At the RPBE level, a single W adatom on W(110) with a 3:1 W:Zn mixed surface layer (remark: not checked against measurements; the added element's arrangement is assumed) shows a hopping diffusion barrier in the easiest direction of 1.911 eV.

At the PBEsol level, a single F adatom on Ru(0001) (remark: the same calculation in r2SCAN+rVV10 missed its lab check on barriers) shows a hopping diffusion barrier in the easiest direction of 0.097 eV.

At the RPBE level, a single Ru adatom on one layer of pseudomorphic Pd on Mo(110) (remark: not checked against measurements; the added element's arrangement is assumed) shows a hopping diffusion barrier in the easiest direction of 0.416 eV and a barrier for exchange with a surface atom of 1.017 eV.

At the rev-vdW-DF2 level, an isolated Nb adatom on single-layer MoS$_{2}$ (remark: the same calculation in r2SCAN+rVV10 missed its lab check on barriers) shows a hopping diffusion barrier in the easiest direction of 0.767 eV.

At the RPBE level, a single Ru adatom on the Cu_0.75Al_0.25 top layer of Cu(111) (remark: not checked against measurements; functionals disagree on its spin; the added element's arrangement is assumed) shows a hopping diffusion barrier in the easiest direction of 0.278 eV.

According to RPBE, an Ir monomer on bare TiN(100) (remark: the same calculation in r2SCAN+rVV10 missed its lab check on barriers; the program warned about an electronic state) has a hopping diffusion barrier in the easiest direction of 0.441 eV.

At the PBEsol level, a single Cu adatom on two layers of pseudomorphic Cu on Ir(111) (remark: not checked against measurements; the added element's arrangement is assumed) shows a hopping diffusion barrier in the easiest direction of 0.046 eV and a barrier for exchange with a surface atom of 0.426 eV.

At the RPBE level, a single Ru adatom on Co(0001) with Cr in a quarter of its top layer (remark: not checked against measurements; functionals disagree on its spin; the added element's arrangement is assumed) shows a hopping diffusion barrier in the easiest direction of 0.177 eV.

According to r2SCAN+rVV10, one Cr atom adsorbed on Si(111) with each topmost Si atom capped by a single H (remark: this method missed its lab check on barriers; may depend on the cell and k-mesh) has a hopping diffusion barrier in the easiest direction of 0.188 eV.

According to PBEsol, a single Ru adatom on one layer of pseudomorphic Co on Rh(111) (remark: not checked against measurements; it's partly embedded in the top layer; functionals disagree on its spin; the added element's arrangement is assumed) has a hopping diffusion barrier in the easiest direction of 0.497 eV.

According to PBEsol, an individual Rh atom on the (100) surface of Ta (remark: the same calculation in r2SCAN+rVV10 missed its lab check on barriers) has a hopping diffusion barrier in the easiest direction of 1.861 eV and a barrier for exchange with a surface atom of 2.109 eV.